Calculated properties

According to r2SCAN+rVV10, an Im-3m Mo(110)/P6_3/mmc Ti2GaN(10-10) stack has a work of separation of 2.74 J/m², a shortest distance across of 2.61 Å and a contact potential of 0.80 eV. At the r2SCAN with HSE06 band edges level, the AuAl2/SiGe(110) interface (remark: this method failed its lab check) shows an electron barrier of 0.79 eV and a hole barrier of 0.25 eV. At the r2SCAN+rVV10 level, a Pm-3m AuZn(100)/R3c ZnSnO3(11-20) stack (remark: this method failed a lab check: work of separation) shows a work of separation of 2.09 J/m². According to r2SCAN+rVV10, a P6/mmm LaZn5(0001)/Fm-3m Li2S(111) stack (remark: this method failed a lab check: work of separation) has a work of separation of 0.59 J/m². At the r2SCAN+rVV10 level, the spinel-structured ZnGa2O4(001)–Ir(001) interface (remark: this method failed a lab check: a work of adhesion's change between two substrates) shows a work of separation of 1.56 J/m², a work of adhesion (at most twice the metal's surface energy) of 1.56 J/m² and a contact angle of 124 degrees. At the r2SCAN+rVV10 level, the rock salt-structured KCl(110)–Au(111) interface shows a spacing of 2.96 Å. At the r2SCAN+rVV10 with dielectric-dependent hybrid r2SCAN band edges level, I-42d CuGaSe2(110) on top of Fd-3m Si(110) (remark: this method missed its lab check) shows a conduction offset (film less substrate) of -0.10 eV. At the r2SCAN+rVV10 level, bilayer Nb3SBr7 shows a work of separation of 0.255 J/m², a shear stiffness of 13.8 GPa/nm and a gap between the layers' outermost nuclei of 2.940 Å. According to r2SCAN+rVV10, Pnma ZrPtGe(001) on F-43m GaAs(111)B (remark: this method failed a lab check: work of separation) has a work of separation of 2.29 J/m². According to HSE06 with spin–orbit coupling, an In0.125Al0.875P0.8125Sb0.1875/Ge heterostructure on a (110) GaAs substrate has a hole barrier from the first layer into the second of -1.098 eV, a calculated first layer's gap of 1.743 eV and a calculated second layer's gap of 0.711 eV. According to r2SCAN+rVV10, an Im-3m Cr(111)/P-3m1 CaCd2Sb2(0001) stack (remark: this method failed a lab check: work of separation) has a work of separation of 2.02 J/m². At the r2SCAN with HSE06 band edges level, the RhPb2/AlGaAs2(001) interface (remark: this method failed its lab check) shows an electron barrier of 1.04 eV and a hole barrier of 0.70 eV.